The reaction [C2H5S2]* + Ru(tmm)(CO)3 → [C2H5S2]Ru(tmm)(CO)2* + CO (Ru(tmm)(CO)3 = tricarbonyl(trimethylenemethane)ruthenium) at a full inhibitor layer of 1,2-ethanedithiol (bound by ethanedithiol → C2H5S2* + ½ H2; 3.4 per nm²) on bare TiN(100) slab (surface cell area 1.78 nm², p = 10 Pa) was studied in transition-state theory on r2SCAN+rVV10 (remark: not checked against measurements; an unconfirmed saddle; its electronic state is in doubt; the reference layer relaxed to a lower form; with estimated vibrations), where its Arrhenius parameter E$_{a}$ for the rate constant from the adsorbed state at 250 °C equals 1.61 eV, its log10 A (s⁻¹), reaction from the adsorbed state, 250 °C equals 11.3, its log10 of the rate constant from the adsorbed state in s⁻¹ at 250 °C equals -4.2, its lg(k$_{rev}$/s⁻¹), T = 250 °C equals 6.1 and its log10 of the reactive sticking coefficient at 250 °C equals -17.9.
Within transition-state theory on HSE06-D3(BJ)//r2SCAN+rVV10, the reaction Ru(cymene)(chd·H)* + H2 → Ru(chd·H)(H2)* + cymene (with further changes of bonds) on amorphous SiO2 with 4.1 OH per nm², carrying the product of O-H* + Ru(cymene)(chd) → O-Ru(cymene)(chd·H)* (1.45 nm² cell, gas at 10 Pa) (remark: not checked against measurements; a lower path may exist; one patch of a glass that a learned potential made; the precursor's own reaction is doubtful; the saddle covers only part of the step; the slab has a lower form; with estimated vibrations) is found to have an Arrhenius parameter E$_{a}$ for the rate constant from the adsorbed state at 250 °C of 1.25 eV, a log10 of the rate constant from the adsorbed state in s⁻¹ at 250 °C of -0.4 and a log10 of the reactive sticking coefficient at 250 °C of -11.9.
The reaction Ru(tmm)(CO)3 → C7H5O3Ru* + H* (by C-H scission; Ru(tmm)(CO)3 = tricarbonyl(trimethylenemethane)ruthenium) at a full inhibitor layer of p-toluidine (bound by toluidine → C7H8N* + ½ H2; 1.9 per nm²) on clean ruthenium (0001) surface (surface cell area 1.57 nm², p = 10 Pa) was studied in transition-state theory on optB88-vdW//r2SCAN+rVV10 (remark: not checked against measurements; the inhibitors move aside, over an unknown barrier; with estimated vibrations), where its Arrhenius parameter E$_{a}$ for the rate constant from the adsorbed state at 250 °C equals 1.45 eV, its log10 of the rate constant from the adsorbed state in s⁻¹ at 250 °C equals -1.5 and its log10 of the reactive sticking coefficient at 250 °C equals -14.1.
Within transition-state theory on rev-vdW-DF2//r2SCAN+rVV10, the reaction Hf(NMe2)4 → C8H23HfN4* + H* (by C-H scission; Hf(NMe2)4 = tetrakis(dimethylamido)hafnium) at a full inhibitor layer of pentanenitrile (bound by BuCN → C5H8N* + ½ H2; 2.7 per nm²), less one molecule per cell, on clean tungsten (110) surface (surface cell area 1.48 nm², p = 10 Pa) (remark: not checked against measurements; an unconfirmed saddle; its electronic state is in doubt; with estimated vibrations) is found to have an Arrhenius parameter E$_{a}$ for the rate constant from the adsorbed state at 250 °C of 0.35 eV and a log10 of the rate constant from the adsorbed state in s⁻¹ at 250 °C of 5.1.
The reaction C12H28NSi* + H2O → SiMe2(nOct)(NMe2) + OH* at a full inhibitor layer of (dimethylamino)dimethyl(octyl)silane (bound by SiMe2(nOct)(NMe2) → SiC12H28N* + ½ H2; 1.3 per nm²) on bare Cu(111) (1.48 nm² cell, gas at 10 Pa) was studied in transition-state theory on optB88-vdW//r2SCAN+rVV10 (remark: r2SCAN+rVV10 missed its lab check on layers' densities and losses; crowded by its periodic images), where its Arrhenius parameter E$_{a}$ for the rate constant from the adsorbed state at 250 °C equals 0.82 eV, its log10 of the rate constant from the adsorbed state in s⁻¹ at 250 °C equals 3.2, its lg(k$_{rev}$/s⁻¹), T = 250 °C equals -0.4 and its log10 of the reactive sticking coefficient at 250 °C equals -8.9.
Within transition-state theory on ωB97M-V//r2SCAN+rVV10, the reaction O-H* + Hf(NMe2)4 → O-Hf(NMe2)3* + HNMe2 (Hf(NMe2)4 = tetrakis(dimethylamido)hafnium) at a full inhibitor layer of CF3C2H4SH (bound by CF3C2H4SH + OH* → C3H4SF3* + H2O; 3.3 per nm²) on amorphous HfO$_{2}$ surface bearing 6.7 OH groups per nm² (surface cell area 1.19 nm², p = 10 Pa) (remark: not checked against measurements; an unconfirmed saddle; one patch of a glass that a learned potential made; with estimated vibrations) is found to have an Arrhenius parameter E$_{a}$ for the rate constant from the adsorbed state at 250 °C of 0.38 eV, a log10 of the rate constant from the adsorbed state in s⁻¹ at 250 °C of 3.5, a lg(k$_{rev}$/s⁻¹), T = 250 °C of 10.9 and a log10 of the reactive sticking coefficient at 250 °C of -8.1.